DFT results

crystal; symmetry; system; functional; remark; formation enthalpy [eV]
orthorhombic Rh-Pt-Pd-Sn compound RhPtPdSn; No. 47; neutral Pt_Sn, 32-atom cell, from the pure elements; r2SCAN; -; 2.05
monoclinic neptunium silicide NpSi2; No. 15; neutral v_Np, 24-atom cell, Si-rich; PET-OMat-S (machine-learned potential); -; 1.96
trigonal NbMo3Se6Te2; No. 156; neutral Mo_Se (site 4 of 6), 36-atom cell, from the pure elements; rVV10; doubtful: the cells may differ in a second way, such as a distortion that only some of them made, so their differences needn't come from the stated change; 3.56
trigonal tantalum niobium vanadium carbide TaNb3V2C3; No. 156; neutral Va_C (next to 3 Ta and 3 V), 36-atom cell, from the pure elements; MACE-MPA-0 (machine-learned potential); -; 2.57